Calculated properties

Task: estimate the hybrid DFT (HSE06) result for rhombohedral VTiSc$_{2}$O$_{6}$ (R3) (remark: not the ground state).
Answer: net spin moment 0.3 Bohr magnetons per atom

Q: What does DFT (r2SCAN) give for rhombohedral GaIrRuCr (R3m) (under uniaxial strain of +2% in the [1$\bar{1}$00] direction, other dimensions fixed)?
A: The net spin moment is 0.0 Bohr magnetons per atom.

Q: What does DFT (PBEsol) give for orthorhombic Fe$_{3}$C$_{2}$ (Cmcm)?
A: The net spin moment is 0.8 Bohr magnetons per atom.

Task: estimate the RS-DDH result for rhombohedral AlCrF$_{6}$ (R$\bar{3}$).
Answer: net spin moment 0.4 Bohr magnetons per atom

Task: estimate the WC result for orthorhombic VTiHf$_{4}$ (Amm2).
Answer: net spin moment 0.4 Bohr magnetons per atom

Task: estimate the AM05 result for hexagonal RuGe (P6/mmm) (fixed FeGe cell).
Answer: net spin moment 0.1 Bohr magnetons per atom

Q: What does DFT (PBEsol) give for orthorhombic MnCdSSe (Pmm2)?
A: The net spin moment is 1.2 Bohr magnetons per atom.

Task: estimate the DFT (PBEsol) result for hexagonal Co$_{2}$Nb (P6$_{3}$/mmc) ((10$\bar{1}$0)-plane biaxial strain: -1.5%).
Answer: net spin moment 0.2 Bohr magnetons per atom

Task: estimate the DFT (PBEsol) result for triclinic Rh$_{2}$FeS$_{4}$ (P$\bar{1}$) (under uniaxial strain of +2% in the [001] direction, other dimensions fixed).
Answer: net spin moment 0.0 Bohr magnetons per atom

Task: estimate the PBEsol+SOC result for B2 FeCo (Pm$\bar{3}$m).
Answer: net spin moment 2.2 Bohr magnetons per atom
Experiment gives it a saturation moment per atom of 2.35 μB (CsCl type (B2), atomically ordered).

Q: What does hybrid DFT (HSE06) give for trigonal Bi$_{2}$MnPb$_{3}$O$_{9}$ (P$\bar{3}$m1)?
A: The net spin moment is 0.2 Bohr magnetons per atom.

Task: estimate the hybrid DFT (HSE06) result for Fe2CoMn3 (P2/m) (-1.5% biaxial strain in the (010) plane, other dimensions held).
Answer: net spin moment 0.0 Bohr magnetons per atom